r2SCAN + SOC run on Se in C222₁ finished: intrinsic carrier concentration at 900 K = 5e+16 per cm³
r2SCAN + SOC run on skippenite (Bi2TeSe2) in R-3m (remark: The undoped crystal's own electrons and holes change the coefficient by 10 μV/K or more up to 10¹⁹ per cm³ at 300 K, up to 10²⁰ at 600 K and up to 10²⁰ at 900 K, and the second set's often at heavier doping and lower temperature too. Those values, of which some even have their sign reversed, hang on the gap, and on giving electrons and holes the same relaxation time. r2SCAN usually makes a gap too narrow. HSE06 gives these bands a gap of 0.19 eV) finished: intrinsic carrier concentration at 300 K = 5.9e+17 per cm³, intrinsic carrier concentration at 600 K = 6.5e+18 per cm³, intrinsic carrier concentration at 900 K = 2.4e+19 per cm³